| Formula | Symmetry | Case | Method | Remark | Solute–vacancy binding enthalpy at 0 K (positive when the pair is bound) [eV] |
|---|---|---|---|---|---|
| trigonal Ni2Al3 | No. 164 | vacancy-assisted Nb migration, on the Ni sublattice, in a pair with one Ni vacancy | PBEsol on r2SCAN geometries | not checked against measurements; may not be converged with the cell's size | 1.45 |
| Ti | P63/mmc | Rh migration by the vacancy mechanism, on Ti's site, paired with a vacancy of Ti | PBEsol on r2SCAN geometries | not checked against measurements | 0.20 |
| hexagonal VN | No. 187 | vacancy-assisted Li migration, substituting for V, as a complex with a vacant V site | RPBE on r2SCAN geometries | not checked against measurements; a structure wasn't relaxed in its final electronic state | 0.41 |
| NbC | Fm-3m | Rh migration by the vacancy mechanism, on Nb's site, paired with a vacancy of Nb | RPBE on r2SCAN geometries | not checked against measurements; the ideal crystal is unstable in this method | 0.23 |
| cubic NiSi2 | No. 225 | vacancy-assisted Ag migration, starting from an Ag_Ni–V_Ni pair, whose minimum-energy arrangement puts Ag on the Si sublattice | RPBE on r2SCAN geometries | not checked against measurements; the host rearranges differently round the pair and the lone vacancy | 0.86 |
| cubic Mo3Al | No. 223 | vacancy-assisted Pd migration, on the Mo sublattice, in a pair with one Mo vacancy | RPBE on r2SCAN geometries | not checked against measurements | 0.97 |
| cubic RuTi | No. 221 | vacancy-assisted Ag migration, on the Ti sublattice, in a pair with one Ti vacancy | PBEsol on r2SCAN geometries | not checked against measurements; may not be converged with the cell's size | -0.44 |
| RhSi | Pnma | Al migration by the vacancy mechanism, on Si's site, paired with a vacancy of Si, axes b < a < c | r2SCAN | not checked against measurements | 0.08 |
| hexagonal Ta2AlC | No. 194 | vacancy-assisted Re migration, on the Al sublattice, in a pair with one Al vacancy | optB86b-vdW on r2SCAN geometries | not checked against measurements | 0.06 |
| cubic RhAl | No. 221 | vacancy-assisted Ga migration, on the Rh sublattice, in a pair with one Rh vacancy | optB86b-vdW on r2SCAN geometries | not checked against measurements | 0.17 |
| cubic OsAl | No. 221 | vacancy-assisted vanadium migration, on the Al sublattice, in a pair with one Al vacancy | PBEsol on r2SCAN geometries | not checked against measurements; a lower, disordered structure isn't counted; in the lowest pair an atom of Os has filled the Al vacancy and left its own site empty | -0.02 |
| NbN | P-6m2 | Zr migration by the vacancy mechanism, on Nb's site, paired with a vacancy of Nb | PBEsol on r2SCAN geometries | not checked against measurements | 0.35 |
| Ti2N | P42/mnm | Nb migration by the vacancy mechanism, on Ti's site, paired with a vacancy of Ti | optB86b-vdW on r2SCAN geometries | not checked against measurements | 0.18 |
| tetragonal Ru2Al3 | No. 139 | vacancy-assisted La migration, on the Al sublattice, in a pair with one Al vacancy | optB86b-vdW on r2SCAN geometries | not checked against measurements | 1.43 |
| TiSi | Pnma | Ir migration by the vacancy mechanism, on Ti's site, paired with a vacancy of Ti, axes b < c < a | PBEsol on r2SCAN geometries | not checked against measurements | 0.53 |
| cubic Ni3Si | No. 221 | vacancy-assisted vanadium migration, on the Ni sublattice, in a pair with one Ni vacancy | RPBE on r2SCAN geometries | not checked against measurements | 0.04 |
| cubic TiN | No. 225 | vacancy-assisted Os migration, on the N sublattice, in a pair with one N vacancy | r2SCAN | not checked against measurements | 0.18 |
| hexagonal V2AlC | No. 194 | vacancy-assisted Ga migration, on the Al sublattice, in a pair with one Al vacancy | PBEsol on r2SCAN geometries | not checked against measurements | 0.06 |
| hexagonal WC | No. 187 | vacancy-assisted Ir migration, on the C sublattice, in a pair with one C vacancy | r2SCAN | not checked against measurements; the host rearranges differently round the pair and the lone vacancy | 1.44 |
| hexagonal Ti2AlC | No. 194 | vacancy-assisted Re migration, on the Al sublattice, in a pair with one Al vacancy | PBEsol on r2SCAN geometries | not checked against measurements | 0.20 |
| hexagonal Ti2AlN | No. 194 | vacancy-assisted Ga migration, on the Al sublattice, in a pair with one Al vacancy | PBEsol on r2SCAN geometries | not checked against measurements | 0.06 |
| tetragonal TiTaN2 | No. 141 | vacancy-assisted Ga migration, ordered compound, not a random alloy, X_N–V_N pair (X = migrating atom) | RPBE on r2SCAN geometries | not checked against measurements | 0.51 |
| cubic CoSi2 | No. 225 | vacancy-assisted Pt migration, starting from an Pt_Si–V_Si pair, whose minimum-energy arrangement puts Pt on the Co sublattice | PBEsol on r2SCAN geometries | not checked against measurements; a structure wasn't relaxed in its final electronic state; the host rearranges differently round the pair and the lone vacancy | 0.94 |
| cubic TaC | No. 225 | vacancy-assisted Be migration, on the C sublattice, in a pair with one C vacancy | r2SCAN | not checked against measurements | 0.10 |